Computed values

Formula & Symmetry & Case & Theory & Remark & Result \\
\hline
monoclinic ordered ZrSi0.5Ge0.5 & P2_1/m, monoclinic & - & MS2 & - & electronic density of states near the Fermi level (within about 0.4 eV) 0.303 states/eV per atom \\
GaAl4As5 & Imm2 & - & GGA-PBEsol & - & volume per atom 23.0 Å³/atom \\
hexagonal Mg5Zn & P-62m, hexagonal & - & GGA-PBEsol & - & volume per atom 20.6 Å³/atom \\
rhombohedral ordered Zr0.5Ti0.5N & R-3m, rhombohedral & Ti-site W (W_Ti), 1 in 7 & GGA-PBEsol & - & ΔE_sub 3.23 eV \\
Al2Ga4SSe5 & - & atomically thin sheet & PBE0@PBE & - & theoretical bandgap 3.70 eV \\
monoclinic ordered Ga0.2Al0.8P & Cm, monoclinic & - & r²SCAN & - & theoretical maximum gap around the Fermi energy 1.900 eV; theoretical gap between the highest occupied and lowest unoccupied levels 1.900 eV \\
AuHg3SO & Pmm2 & - & MACE-MPA-0 (machine-learned potential) & doubtful: it includes the strain energy of another functional's geometry & enthalpy of mixing ΔH_mix from the Pmma end members AuHg3O2 and AuHg3S2 -23.75 meV/atom \\
chalcopyrite As2BeSi & - & (110) facet, 3.8 Å film & HSE06@PBE & - & theoretical minimum direct band gap 2.163 eV \\